DFT results

ZnCu16Sr2 (R3m) by r2SCAN -> energy of formation -0.04 eV/atom
Zr3Co8Pt (R3m) by r2SCAN -> elastic constant (C11) 257 GPa, elastic constant (C12) 141 GPa, elastic constant (C13) 124 GPa, elastic constant (C33) 293 GPa, elastic constant (C44) 52.7 GPa, elastic constant (C14) -0.7 GPa
BiY5Se5 (C2/m) by r²SCAN+rVV10 -> calculated band gap 0.00 eV
AlPt3Hf (C2/m) by r2SCAN -> electrons per atom (filled shells, Hf 5d) 2.9, band centre from the Fermi level (filled shells, Hf 5d) -3.69 eV, electrons per atom (filled shells, Pt 5d) 9.0, band centre from the Fermi level (filled shells, Pt 5d) -3.70 eV, electrons per atom (filled shells, Al 3p) 2.3, band centre from the Fermi level (filled shells, Al 3p) -4.07 eV